Computed values

crystal; space group; case; theory; remark; electron work function [eV]
Ti₅Ru₄Pd; P4/mmm, #123; (110)-oriented surface, t_film = 8.7 Å; DFT-r2SCAN; -; 4.45
Hf3RuZn2; P4/mmm; (110) surface, 9.1 Å film; DFT-PBEsol; -; 4.31
CoNi₂Ga₆; P-3m1, #164; (10-10)-oriented surface, t_film = 13.8 Å; GAM; -; 4.20
Ti2Nb2CN3; P4/mmm; (110) surface, 8.6 Å film; DFT-r2SCAN; -; 3.02
Ti₄Fe; I4/m, #87; (100)-oriented surface, t_film = 7.1 Å; DFT-r2SCAN; -; 3.52
V₅WRu₄; P4/mmm, #123; (110)-oriented surface, t_film = 4.2 Å; DFT-HSE06; -; 4.63
Zr₂RuZn; P4/mmm, #123; (110)-oriented surface, t_film = 4.6 Å; TASK; -; 3.53
Y2GaTe; Cmcm; (001) surface, 10.3 Å film; DFT-r2SCAN; -; 3.03
TiSiGe; P2/c; (001) surface, 6.3 Å film; DFT-r2SCAN; -; 4.72
YCo₄Sn₆; I-42m, #121; (001)-oriented surface, t_film = 13.9 Å; DFT-r2SCAN; -; 4.78
AgCuNiSn; Ama2; (010) surface, 13.4 Å film; HSEsol; -; 4.50
RhGaO₄; I4₁md, #109; (100)-oriented surface, t_film = 9.5 Å; OFR2; -; 6.76
Ni6Ga8Al; R-3; (0001) surface, 9.7 Å film; HISS; -; 4.42
CoAuSn₆; R-3, #148; (11-20)-oriented surface, t_film = 12.6 Å; optPBE-vdW; -; 4.28
Zr3RuRh2; P-3m1; (10-10) surface, 4.0 Å film; DFT-PBEsol; -; 3.61
MnFe₂Ni; P3m1, #156; (11-20)-oriented surface, t_film = 6.1 Å; DFT (LDA); doubtful: the cells may differ in a second way, such as a distortion that only some of them made, so their differences needn't come from the stated change; 4.00
Ca₃Bi₂Sb; P6₃/mcm, #193; (10-10)-oriented surface, t_film = 21.5 Å; DFT-PBEsol; doubtful; 3.79
CaNiSi2; -; (11-20) film, about 8 Å thick (on the ordered crystal's own axes); HSE03+SOC; -; 4.02
Zr₂ZnAl; -; thin film exposing the (100) face, ~11 Å slab cut parallel to {110} of the tetragonal parent structure, with Ga occupying the outermost Al sites; DFT-HSE06; -; 3.84
MnAs₂F₁₂; -; neutral vacancy on the F sublattice (site 5 of 6) in a sheet, 45-atom simulation cell; DFT-PBEsol; doubtful; 7.23
RuCoNi; C2/m, #12; (100)-oriented surface, t_film = 10.5 Å; DFT-HSE06; doubtful; 3.78
YMn2PN; Cmcm; (100) surface, 5.4 Å film; r²SCAN+rVV10; -; 3.71
Y₂RhZn₆; P-3m1, #164; (11-20)-oriented surface, t_film = 11.1 Å; DFT-HSE06; -; 4.01
Hf₂ZnC; R-3m, #166; (11-20)-oriented surface, t_film = 4.9 Å; DFT-PBEsol; -; 3.61